Relaxed structures from a DFT study of a Si dangling bond (backed by two Si and one Ge) near the interface of SiO2 on Si0.5Ge0.5(001) strained to Si

They can include metastable forms and reference structures, such as a clean host or a free molecule. Learned potentials proposed many of the starting structures, and made any amorphous part.

A reaction's end (Ge44H7O69Si89, charge +1), relaxed in r2SCAN:
209
Lattice="10.8886 0 0 0 10.8886 0 0.5626 0.159 30.5215" pbc="T T T"
O 3.009 8.016 0.046
O 8.38 2.661 0.252
Si 1.732 7.049 0.587
Si 3.972 9.275 0.636
Si 1.317 1.207 0.716
Si 4.398 4.094 0.713
Si 9.154 9.088 0.748
Si 7.296 1.528 0.775
Si 9.466 3.759 0.847
Si 7.524 7.329 0.778
Si 2.806 5.371 1.905
Ge 0.181 8.229 1.948
Si 8.336 5.472 2.004
Ge 5.649 8.211 1.972
Si 2.808 10.827 1.996
Ge 5.743 2.754 2.092
Si 8.296 10.802 2.123
Ge 0.122 2.61 2.184
Ge 4.22 6.75 3.327
Ge 4.222 1.338 3.368
Si 1.54 4.054 3.419
Ge 9.747 6.776 3.419
Si 7.04 4.147 3.49
Si 1.502 9.531 3.452
Si 6.904 9.542 3.503
Ge 9.632 1.248 3.568
Si 2.903 2.734 4.798
Ge 5.574 5.419 4.847
Si 2.889 8.156 4.762
Si 8.336 8.174 4.796
Si 8.336 2.748 4.868
Ge 0.186 5.381 4.864
Ge 0.157 10.796 4.941
Ge 5.546 10.874 4.889
Ge 1.562 1.365 6.239
Si 4.21 4.061 6.243
Ge 1.582 6.798 6.229
Ge 6.997 6.813 6.228
Si 4.169 9.49 6.236
Ge 6.976 1.381 6.258
Si 9.678 4.052 6.269
Si 9.629 9.467 6.283
Si 2.887 5.403 7.649
Si 8.316 5.395 7.628
Ge 5.597 8.197 7.643
Si 2.855 10.838 7.639
Ge 0.175 2.731 7.676
Ge 5.6 2.759 7.668
Ge 0.165 8.155 7.654
Si 8.304 10.851 7.651
Ge 4.194 1.346 9.024
Ge 9.663 6.754 9.04
Ge 9.648 1.336 9.072
Si 1.562 4.07 9.063
Si 6.999 4.085 9.067
Ge 4.221 6.793 9.065
Si 1.525 9.517 9.057
Si 6.963 9.538 9.061
Si 8.315 8.161 10.4
Si 2.902 2.735 10.453
Si 8.32 2.745 10.477
Ge 5.62 5.408 10.479
Ge 11.049 5.373 10.461
Si 2.872 8.197 10.455
Ge 11.039 10.835 10.483
Ge 5.567 10.883 10.455
Ge 1.555 6.774 11.85
Si 9.61 9.475 11.821
Ge 1.575 1.35 11.86
Ge 6.927 1.397 11.88
Si 4.236 4.064 11.871
Si 9.677 4.058 11.888
Ge 7.021 6.809 11.873
Si 4.184 9.562 11.86
Ge 10.974 8.114 13.211
Ge 5.601 8.24 13.203
Si 8.232 10.799 13.176
Ge 11.084 2.721 13.268
Si 2.926 5.408 13.256
Si 8.356 5.41 13.288
Si 2.88 10.882 13.325
Ge 5.575 2.789 13.376
Ge 9.615 1.243 14.503
Ge 4.283 6.846 14.626
Si 1.473 9.439 14.557
Si 1.607 4.072 14.652
Si 7.033 4.144 14.743
Si 6.926 9.536 14.675
Ge 4.186 1.39 14.825
Ge 9.656 6.778 14.758
Si 10.949 10.718 15.86
Si 8.386 2.656 15.964
Si 2.82 8.166 15.969
Ge 11.146 5.389 16.084
Ge 5.831 5.705 16.12
Si 8.281 8.233 16.079
Si 3.038 2.992 16.217
Ge 5.632 10.886 16.18
O 1.094 0.888 16.566
Si 10.091 3.617 17.233
Si 7.333 1.162 17.423
Si 4.25 4.595 17.358
Si 1.85 6.574 17.389
Si 3.991 9.604 17.362
Si 9.454 9.75 17.367
Si 0.813 2.012 17.7
O 2.311 2.654 17.708
Ge 6.958 7.181 17.773
O 3.086 5.628 17.91
O 8.427 10.924 17.918
H 3.075 10.555 18.053
O 5.034 3.966 18.642
H 9.67 4.003 18.592
O 6.83 2 18.733
O 1.132 7.197 18.712
O 10.016 8.957 18.693
Si 5.356 8.557 18.889
O 11.208 1.224 19.027
Si 6.348 3.401 19.384
O 7.571 4.473 19.422
Si 10.66 7.662 19.436
O 9.617 6.41 19.476
Si 8.033 6.027 19.645
O 5.968 9.844 19.738
O 4.767 7.536 20.046
Si 10.932 1.262 20.61
O 5.884 3.112 20.893
O 11.078 8.137 20.928
O 9.346 1.207 20.999
O 0.686 2.63 21.155
O 7.757 6.328 21.238
Si 5.66 10.418 21.225
O 0.717 10.8 21.22
O 4.66 0.796 21.275
O 3.281 2.999 21.494
Si 4.579 7.686 21.648
Si 4.731 2.351 21.72
Si 10.954 9.457 21.848
O 1.616 4.98 21.94
O 7.051 10.92 21.861
O 3.054 7.293 22.022
Si 8.614 0.261 22.103
Si 1.804 3.355 22.054
O 4.957 9.212 22.065
O 9.37 9.718 22.101
O 5.531 6.683 22.482
Si 7.027 6.116 22.668
Si 2.342 6.101 22.844
O 6.996 4.562 23.152
O 5.201 2.535 23.267
O 0.81 9.201 23.255
O 8.782 0.937 23.562
O 1.556 2.804 23.553
O 3.493 5.31 23.673
O 7.718 6.973 23.866
O 1.342 6.722 23.95
Si 6.215 3.49 24.088
H 2.015 3.206 24.296
Si 0.667 8.109 24.422
O 10.018 7.828 24.742
O 7.216 2.545 24.932
Si 8.104 1.198 24.99
O 5.359 4.329 25.189
Si 3.941 5.077 25.184
Si 8.607 7.238 25.182
O 7.194 10.785 25.411
O 2.757 4.173 25.826
O 1.369 8.67 25.754
O 8.81 5.834 25.986
O 4.124 6.489 25.98
O 9.296 1.443 26.058
O 7.952 8.341 26.194
O 5.459 8.8 26.274
Si 6.916 9.56 26.43
H 2.795 10.682 26.361
O 0.717 2.71 26.695
Si 4.452 7.734 26.909
Si 2.078 9.528 26.91
Si 2.009 3.573 27.127
Si 10.11 2.261 27.177
O 9.296 3.641 27.516
Si 8.973 5.232 27.473
O 3.191 8.476 27.549
O 3.089 2.635 27.884
O 6.932 10.195 27.922
O 5.247 4.182 27.951
O 1.025 10.017 28.024
O 1.61 4.827 28.051
O 7.525 5.506 28.195
O 5.363 1.457 28.272
O 10.152 6.049 28.25
O 5.171 6.92 28.319
O 10.299 1.233 28.422
Si 4.54 2.816 28.559
Si 6.024 5.386 28.682
Si 6.17 0.241 29.008
Si 0.58 5.54 29.071
H 4.775 7.296 29.148
Si 10.972 10.799 29.089
O 9.882 9.754 29.687
O 1.43 6.719 29.783
O 5.13 10.17 29.805
H 7.76 7.269 29.868
O 7.245 0.937 29.975
O 4.438 3.134 30.139
O 10.943 4.443 30.117
H 2.462 2.249 30.231
O 5.805 5.349 30.267
O 0.938 0.325 30.388

A reaction's end (Ge44H7O69Si89, charge +1), relaxed in r2SCAN:
209
Lattice="10.8886 0 0 0 10.8886 0 0.5626 0.159 30.5215" pbc="T T T"
O 2.927 8.116 0.13
O 8.429 2.614 0.234
Si 4.424 4.155 0.623
Si 1.743 7.051 0.575
Si 3.989 9.281 0.611
Si 1.361 1.167 0.678
Si 7.315 1.506 0.741
Si 9.527 3.696 0.811
Si 9.238 9.113 0.765
Si 7.67 7.325 1.115
Si 2.828 5.377 1.875
Ge 5.744 2.775 2.022
Si 8.358 5.329 2.035
Ge 0.218 8.224 1.956
Ge 5.65 8.193 1.998
Si 2.855 10.834 1.995
Si 8.295 10.797 2.127
Ge 0.175 2.574 2.159
Ge 4.211 1.401 3.341
Ge 4.204 6.741 3.333
Si 1.531 4.084 3.382
Ge 9.67 6.851 3.384
Si 1.524 9.55 3.446
Ge 9.642 1.254 3.549
Si 7.005 4.101 3.512
Si 6.882 9.581 3.522
Si 2.881 2.774 4.792
Ge 0.146 5.389 4.834
Si 2.888 8.167 4.762
Si 8.289 8.213 4.828
Ge 5.513 0.034 4.882
Si 8.334 2.727 4.874
Ge 5.563 5.421 4.851
Ge 0.157 10.802 4.933
Ge 1.558 1.378 6.227
Si 4.197 4.072 6.248
Ge 1.551 6.812 6.206
Ge 6.978 6.814 6.239
Si 4.163 9.509 6.231
Ge 6.966 1.382 6.271
Si 9.657 4.061 6.259
Si 9.628 9.484 6.289
Si 2.86 5.41 7.643
Si 8.305 5.402 7.635
Ge 5.583 8.213 7.646
Si 2.846 10.85 7.638
Ge 0.172 2.742 7.668
Ge 5.593 2.77 7.674
Ge 0.158 8.165 7.66
Si 8.294 10.854 7.662
Ge 4.184 1.355 9.026
Ge 9.653 6.763 9.043
Ge 9.632 1.355 9.069
Si 1.547 4.08 9.066
Si 6.984 4.099 9.075
Ge 4.194 6.81 9.057
Si 1.515 9.533 9.06
Si 6.952 9.543 9.07
Si 8.303 8.166 10.408
Si 2.891 2.743 10.458
Si 8.306 2.758 10.484
Ge 5.597 5.423 10.479
Ge 11.036 5.383 10.468
Si 2.857 8.212 10.463
Ge 11.026 10.849 10.485
Ge 5.555 10.892 10.461
Si 9.598 9.483 11.825
Ge 1.562 1.36 11.865
Ge 6.916 1.406 11.885
Si 4.223 4.074 11.877
Si 9.665 4.067 11.896
Ge 1.544 6.782 11.855
Ge 7.005 6.817 11.879
Si 4.173 9.572 11.868
Ge 10.962 8.119 13.218
Ge 5.59 8.249 13.214
Si 8.22 10.807 13.182
Ge 11.072 2.73 13.278
Si 2.913 5.416 13.265
Si 8.342 5.417 13.296
Si 2.868 10.89 13.332
Ge 5.566 2.798 13.384
Ge 9.604 1.249 14.51
Ge 4.273 6.852 14.635
Si 1.462 9.443 14.563
Si 1.595 4.081 14.664
Si 6.919 9.544 14.684
Ge 4.176 1.398 14.832
Si 7.024 4.152 14.756
Ge 9.645 6.782 14.769
Si 10.94 10.725 15.866
Si 8.38 2.661 15.976
Si 2.809 8.171 15.976
Ge 11.132 5.389 16.104
Ge 5.824 5.717 16.132
Si 8.276 8.243 16.088
Si 3.031 2.999 16.226
Ge 5.62 10.89 16.189
O 1.092 0.903 16.55
Si 10.088 3.607 17.257
Si 7.321 1.169 17.432
Si 4.241 4.604 17.369
Si 1.837 6.584 17.404
Si 3.981 9.604 17.371
Si 9.45 9.758 17.382
Si 0.816 1.998 17.716
O 2.309 2.652 17.714
Ge 6.958 7.189 17.782
O 3.075 5.636 17.915
O 8.418 10.931 17.92
H 3.062 10.557 18.053
O 5.026 3.974 18.646
H 9.659 3.996 18.612
O 6.819 2.011 18.736
O 1.125 7.215 18.724
O 10.008 8.964 18.705
Si 5.354 8.562 18.898
O 11.234 1.174 19.026
Si 6.338 3.409 19.396
O 7.562 4.482 19.421
O 9.613 6.415 19.471
Si 10.652 7.672 19.457
Si 8.031 6.032 19.659
O 5.957 9.858 19.732
O 4.785 7.53 20.047
Si 10.947 1.232 20.615
O 5.875 3.119 20.9
O 9.356 1.179 20.972
O 11.058 8.139 20.951
O 0.695 2.613 21.127
O 7.761 6.337 21.245
Si 5.662 10.421 21.23
O 4.667 0.8 21.287
O 0.726 10.782 21.256
O 3.279 2.985 21.506
Si 4.732 2.353 21.743
Si 4.587 7.681 21.654
O 7.061 10.911 21.848
O 1.607 4.981 21.875
Si 10.953 9.446 21.899
Si 1.794 3.36 22.037
O 3.058 7.285 22
Si 8.618 0.271 22.107
O 4.958 9.21 22.058
O 9.373 9.728 22.153
O 5.541 6.686 22.489
Si 7.036 6.115 22.683
Si 2.346 6.078 22.806
O 7.008 4.555 23.14
O 5.219 2.534 23.281
O 0.8 9.165 23.301
O 8.771 1.009 23.532
O 1.512 2.839 23.539
O 3.491 5.245 23.596
O 1.359 6.683 23.927
O 7.735 6.96 23.878
Si 6.221 3.509 24.104
H 1.982 3.235 24.279
Si 0.689 8.05 24.459
O 10.049 7.728 24.789
Si 8.112 1.223 24.981
O 7.222 2.574 24.961
Si 3.932 5.122 25.132
O 5.359 4.378 25.169
Si 8.603 7.213 25.215
O 7.212 10.801 25.366
O 2.763 4.198 25.789
O 4.039 6.574 25.823
O 1.396 8.593 25.793
O 9.327 1.44 26.032
O 8.727 5.815 26.049
O 7.974 8.371 26.172
O 5.453 8.831 26.18
Si 6.896 9.566 26.371
H 2.818 10.612 26.375
O 0.78 2.677 26.671
Si 4.564 7.666 26.895
Si 2.163 9.428 26.937
Si 10.173 2.231 27.147
Si 2.06 3.566 27.094
O 9.389 3.613 27.518
Si 8.998 5.194 27.516
O 3.289 8.415 27.564
O 3.155 2.638 27.835
O 5.351 4.157 27.928
O 6.932 10.215 27.865
O 5.444 6.844 27.998
O 1.66 4.79 28.064
O 1.101 9.92 28.069
O 10.216 6.044 28.21
O 5.391 1.46 28.287
O 10.369 1.171 28.375
O 7.653 5.385 28.395
Si 4.597 2.844 28.523
Si 6.057 5.465 28.594
Si 6.196 0.233 28.974
Si 0.625 5.535 29.042
H 8.084 8.066 29.111
Si 11.025 10.743 29.065
H 7.353 8 29.253
O 9.906 9.723 29.694
O 1.447 6.719 29.782
O 5.176 10.172 29.814
O 7.295 0.896 29.953
O 4.429 3.167 30.107
O 10.967 4.459 30.113
H 2.488 2.199 30.174
O 5.77 5.425 30.203
O 0.938 0.287 30.404

A reaction's end (Ge44H7O69Si89, charge +1), relaxed in HSE06:
209
Lattice="10.8886 0 0 0 10.8886 0 0.5626 0.159 30.5215" pbc="T T T"
O 2.894 8.139 0.151
O 8.379 2.672 0.266
Si 1.718 7.083 0.623
Si 1.35 1.203 0.705
Si 4.394 4.153 0.651
Si 3.956 9.303 0.652
Si 7.296 1.533 0.774
Si 9.19 9.12 0.78
Si 9.46 3.766 0.867
Si 7.562 7.36 0.871
Si 2.813 5.396 1.899
Ge 5.722 2.785 2.05
Ge 0.166 8.224 1.999
Ge 5.63 8.219 1.98
Si 2.82 10.848 2.025
Si 8.341 5.465 2.05
Si 8.294 10.822 2.135
Ge 0.144 2.615 2.167
Ge 4.219 6.752 3.341
Ge 4.219 1.377 3.371
Si 1.548 4.072 3.411
Si 7.015 4.142 3.495
Ge 9.734 6.79 3.462
Si 1.508 9.543 3.467
Si 6.901 9.551 3.505
Ge 9.644 1.265 3.567
Si 2.898 2.757 4.805
Si 2.889 8.165 4.771
Si 8.318 8.189 4.816
Si 8.332 2.755 4.864
Ge 0.189 5.382 4.873
Ge 5.566 5.422 4.861
Ge 0.155 10.806 4.949
Ge 5.541 10.893 4.883
Ge 1.56 1.378 6.244
Ge 1.583 6.805 6.237
Ge 6.986 6.818 6.242
Si 4.166 9.505 6.235
Ge 6.976 1.385 6.26
Si 4.199 4.072 6.257
Si 9.669 4.058 6.271
Si 9.62 9.48 6.291
Si 8.311 5.399 7.632
Ge 5.585 8.208 7.649
Si 2.85 10.845 7.641
Ge 0.165 2.736 7.679
Ge 5.595 2.764 7.669
Si 2.88 5.411 7.662
Ge 0.158 8.161 7.655
Si 8.298 10.857 7.659
Ge 4.189 1.351 9.027
Ge 9.656 6.759 9.044
Ge 9.639 1.343 9.079
Si 1.553 4.074 9.068
Si 6.993 4.09 9.069
Ge 4.212 6.803 9.074
Si 1.519 9.522 9.056
Si 6.957 9.543 9.066
Si 8.305 8.164 10.402
Si 2.893 2.739 10.454
Si 8.309 2.75 10.481
Ge 5.612 5.412 10.481
Ge 11.04 5.378 10.465
Si 2.858 8.205 10.46
Ge 11.032 10.836 10.485
Ge 5.559 10.886 10.459
Si 9.6 9.475 11.822
Ge 1.567 1.352 11.861
Ge 6.918 1.4 11.886
Si 4.225 4.066 11.871
Si 9.664 4.062 11.889
Ge 1.545 6.776 11.856
Ge 7.012 6.811 11.876
Si 4.17 9.569 11.862
Ge 10.96 8.114 13.216
Ge 5.584 8.241 13.201
Si 8.224 10.795 13.175
Ge 11.07 2.722 13.265
Si 2.916 5.406 13.257
Si 8.344 5.41 13.289
Si 2.868 10.882 13.328
Ge 5.56 2.791 13.379
Ge 9.606 1.242 14.502
Si 1.593 4.07 14.649
Ge 4.266 6.847 14.627
Si 1.462 9.441 14.561
Si 7.021 4.145 14.742
Si 6.913 9.535 14.669
Ge 4.17 1.39 14.828
Ge 9.641 6.773 14.762
Si 10.934 10.714 15.861
Si 8.373 2.653 15.957
Si 2.802 8.162 15.971
Ge 11.131 5.378 16.083
Ge 5.816 5.707 16.117
Si 8.258 8.229 16.074
Si 3.013 2.989 16.217
Ge 5.619 10.88 16.175
O 1.076 0.87 16.586
Si 10.078 3.601 17.232
Si 4.226 4.595 17.349
Si 7.318 1.161 17.415
Si 1.828 6.571 17.393
Si 3.981 9.596 17.359
Si 9.431 9.744 17.358
Si 0.8 1.995 17.715
O 2.29 2.648 17.703
Ge 6.944 7.174 17.771
O 3.068 5.629 17.903
O 8.414 10.924 17.901
H 3.071 10.549 18.051
O 5.018 3.963 18.622
H 9.642 4.005 18.58
O 6.812 2.005 18.718
O 1.105 7.193 18.712
O 9.992 8.942 18.676
Si 5.346 8.554 18.886
O 11.218 1.21 19.05
Si 6.321 3.397 19.376
O 7.544 4.468 19.425
Si 10.634 7.66 19.435
O 9.594 6.406 19.478
Si 8.014 6.017 19.648
O 5.942 9.846 19.732
O 4.775 7.529 20.044
Si 10.917 1.238 20.628
O 5.836 3.107 20.877
O 11.036 8.143 20.927
O 9.327 1.185 20.989
O 0.657 2.607 21.177
O 7.742 6.314 21.24
Si 5.634 10.416 21.217
O 4.635 0.79 21.271
O 0.685 10.781 21.263
O 3.247 2.967 21.53
Si 4.574 7.685 21.642
Si 4.706 2.34 21.725
O 7.024 10.914 21.847
O 1.588 4.975 21.883
Si 10.907 9.439 21.876
O 3.049 7.279 21.986
Si 8.582 0.261 22.098
Si 1.768 3.356 22.058
O 4.929 9.213 22.054
O 9.326 9.714 22.121
O 5.532 6.706 22.491
Si 7.016 6.112 22.67
Si 2.333 6.081 22.79
O 6.965 4.564 23.157
O 5.211 2.512 23.26
O 0.721 9.153 23.296
O 8.739 0.964 23.542
O 1.49 2.863 23.571
O 3.477 5.25 23.585
O 1.358 6.692 23.917
O 7.734 6.95 23.868
Si 6.187 3.491 24.094
H 1.941 3.292 24.3
Si 0.67 8.044 24.453
O 10.054 7.658 24.84
O 7.206 2.571 24.948
Si 8.105 1.228 24.986
Si 3.91 5.128 25.116
O 5.301 4.324 25.171
Si 8.577 7.217 25.205
O 7.221 10.824 25.449
O 2.704 4.28 25.806
O 4.078 6.581 25.793
O 1.384 8.613 25.769
O 9.343 1.484 26.001
O 8.637 5.809 26.069
O 7.963 8.368 26.169
O 5.459 8.847 26.201
Si 6.903 9.571 26.421
H 2.833 10.605 26.363
O 0.777 2.719 26.723
Si 4.555 7.679 26.868
Si 2.152 9.433 26.922
Si 2.078 3.591 27.118
Si 10.176 2.22 27.152
O 9.342 3.604 27.517
Si 9.092 5.182 27.458
O 3.271 8.396 27.533
O 3.237 2.677 27.766
O 5.517 4.107 27.919
O 6.937 10.152 27.938
O 5.446 6.827 27.966
O 1.097 9.933 28.044
O 1.696 4.761 28.155
O 10.273 6.034 28.152
O 5.424 1.435 28.282
O 10.351 1.155 28.358
Si 4.657 2.825 28.507
O 7.724 5.515 28.509
Si 5.976 5.471 28.62
Si 6.202 0.212 29.023
Si 0.646 5.536 29.09
Si 11.036 10.743 29.071
H 7.997 6.188 29.208
O 9.939 9.726 29.707
O 1.437 6.73 29.812
O 5.143 10.202 29.85
H 7.839 7.351 29.919
O 7.291 0.907 29.979
O 4.441 3.21 30.059
O 10.867 4.509 30.118
H 2.541 2.23 30.232
O 5.759 5.431 30.207
O 0.976 0.333 30.363

A reaction's end (Ge44H7O69Si89, charge +1), relaxed in HSE06:
209
Lattice="10.8886 0 0 0 10.8886 0 0.5626 0.159 30.5215" pbc="T T T"
O 2.902 8.135 0.142
O 8.394 2.655 0.246
Si 4.418 4.161 0.615
Si 1.727 7.062 0.583
Si 3.946 9.312 0.625
Si 1.335 1.185 0.686
Si 7.295 1.534 0.75
Si 9.493 3.734 0.821
Si 9.242 9.165 0.774
Si 7.629 7.399 1.089
Si 2.827 5.39 1.87
Ge 5.721 2.784 2.028
Si 8.346 5.392 2.04
Ge 0.194 8.218 1.973
Ge 5.599 8.242 2.012
Si 2.818 10.85 2.01
Si 8.291 10.835 2.129
Ge 0.151 2.603 2.162
Ge 4.199 6.74 3.341
Ge 4.211 1.391 3.35
Si 1.544 4.084 3.385
Ge 9.703 6.823 3.426
Si 6.998 4.119 3.499
Si 1.511 9.546 3.455
Si 6.899 9.581 3.515
Ge 9.644 1.269 3.565
Si 2.887 2.769 4.789
Ge 0.167 5.387 4.843
Si 2.884 8.169 4.766
Si 8.303 8.207 4.818
Ge 5.519 0.026 4.881
Si 8.33 2.75 4.866
Ge 5.562 5.425 4.855
Ge 0.155 10.806 4.94
Ge 1.559 1.384 6.23
Si 4.192 4.075 6.247
Ge 1.562 6.811 6.218
Ge 6.979 6.822 6.236
Si 4.161 9.509 6.23
Ge 6.968 1.39 6.261
Si 9.661 4.066 6.26
Si 9.621 9.488 6.288
Si 2.866 5.415 7.645
Si 8.307 5.407 7.626
Ge 5.582 8.215 7.643
Si 2.846 10.853 7.633
Ge 0.164 2.744 7.666
Ge 5.589 2.772 7.666
Ge 0.153 8.167 7.652
Si 8.293 10.862 7.654
Ge 4.185 1.356 9.022
Ge 9.653 6.764 9.039
Si 1.516 9.531 9.049
Ge 9.635 1.353 9.068
Si 1.549 4.081 9.059
Si 6.988 4.099 9.063
Ge 4.2 6.809 9.06
Si 6.954 9.549 9.062
Si 2.89 2.746 10.446
Si 8.303 8.17 10.396
Si 8.305 2.759 10.473
Ge 5.604 5.421 10.47
Ge 11.038 5.384 10.459
Si 2.855 8.213 10.452
Ge 11.028 10.846 10.475
Ge 5.558 10.893 10.454
Ge 1.544 6.785 11.849
Si 9.598 9.483 11.814
Ge 1.565 1.359 11.853
Ge 6.916 1.409 11.88
Si 4.223 4.073 11.863
Si 9.662 4.069 11.882
Ge 7.008 6.819 11.868
Si 4.169 9.575 11.855
Si 2.916 5.415 13.249
Ge 10.96 8.123 13.209
Ge 5.584 8.249 13.195
Si 8.222 10.803 13.168
Ge 11.07 2.73 13.258
Si 8.342 5.418 13.281
Si 2.868 10.89 13.32
Ge 5.559 2.799 13.373
Ge 9.607 1.248 14.493
Si 1.595 4.078 14.64
Ge 4.27 6.852 14.621
Si 1.464 9.448 14.555
Si 7.02 4.153 14.735
Si 6.914 9.542 14.664
Ge 4.171 1.396 14.822
Ge 9.639 6.783 14.754
Si 8.375 2.661 15.946
Si 10.937 10.723 15.854
Si 2.808 8.17 15.963
Ge 11.133 5.388 16.072
Ge 5.822 5.717 16.115
Si 8.258 8.237 16.07
Si 3.016 2.998 16.209
Ge 5.619 10.886 16.172
O 1.076 0.884 16.573
Si 10.079 3.612 17.22
Si 4.232 4.6 17.345
Si 7.321 1.17 17.406
Si 1.833 6.578 17.381
Si 3.983 9.6 17.357
Si 9.435 9.752 17.351
Si 0.8 2.007 17.706
O 2.291 2.659 17.692
Ge 6.949 7.184 17.773
O 3.071 5.635 17.89
O 8.416 10.932 17.888
H 3.067 10.555 18.036
O 5.026 3.971 18.616
H 9.64 4.018 18.566
O 6.82 2.019 18.703
O 1.11 7.204 18.694
O 9.998 8.95 18.664
Si 5.346 8.559 18.893
O 11.213 1.225 19.037
Si 6.33 3.407 19.372
O 7.552 4.48 19.413
Si 10.644 7.671 19.428
O 9.605 6.417 19.467
Si 8.027 6.026 19.651
O 5.941 9.855 19.726
O 4.779 7.534 20.047
Si 10.933 1.255 20.623
O 5.854 3.11 20.87
O 11.061 8.158 20.911
O 9.347 1.198 20.997
O 0.68 2.625 21.157
O 7.76 6.324 21.238
Si 5.653 10.418 21.221
O 0.714 10.796 21.239
O 4.658 0.795 21.281
O 3.267 2.978 21.511
Si 4.723 2.349 21.726
Si 4.589 7.683 21.651
O 7.053 10.905 21.834
O 1.609 4.982 21.897
Si 10.946 9.455 21.866
O 3.066 7.281 22.001
Si 8.608 0.262 22.102
Si 1.791 3.362 22.053
O 4.952 9.213 22.055
O 9.366 9.723 22.117
O 5.554 6.701 22.487
Si 7.042 6.116 22.676
Si 2.346 6.088 22.813
O 6.998 4.561 23.142
O 5.222 2.532 23.258
O 0.787 9.173 23.27
O 8.751 0.955 23.549
O 1.521 2.841 23.555
O 3.487 5.262 23.611
O 1.355 6.706 23.923
O 7.757 6.954 23.868
Si 6.214 3.501 24.089
H 1.982 3.246 24.292
Si 0.688 8.077 24.442
O 10.053 7.76 24.796
O 7.216 2.563 24.94
Si 8.104 1.216 24.99
Si 3.933 5.118 25.139
O 5.345 4.351 25.162
Si 8.614 7.222 25.206
O 7.208 10.812 25.435
O 2.755 4.211 25.801
O 4.065 6.561 25.839
O 1.405 8.639 25.76
O 9.329 1.46 26.019
O 8.757 5.824 26.035
O 7.966 8.362 26.172
O 5.453 8.83 26.208
Si 6.897 9.555 26.407
H 2.844 10.626 26.397
O 0.785 2.676 26.679
Si 4.562 7.662 26.907
Si 2.166 9.439 26.929
Si 10.175 2.235 27.139
Si 2.062 3.566 27.101
O 9.394 3.62 27.508
Si 9.012 5.198 27.498
O 3.273 8.403 27.551
O 3.168 2.642 27.827
O 5.376 4.142 27.919
O 6.928 10.16 27.924
O 5.44 6.842 28.017
O 1.651 4.775 28.081
O 1.098 9.926 28.056
O 10.216 6.045 28.215
O 5.402 1.453 28.284
O 10.36 1.167 28.359
O 7.659 5.416 28.367
Si 4.609 2.838 28.516
Si 6.06 5.455 28.583
Si 6.191 0.229 28.994
Si 0.623 5.534 29.051
Si 11.025 10.747 29.053
H 8.021 7.345 29.664
O 9.914 9.725 29.692
O 1.445 6.714 29.788
O 5.151 10.2 29.838
H 7.356 7.697 29.877
O 7.284 0.902 29.969
O 4.428 3.178 30.092
O 10.946 4.478 30.125
H 2.506 2.201 30.194
O 5.796 5.408 30.193
O 0.932 0.304 30.388
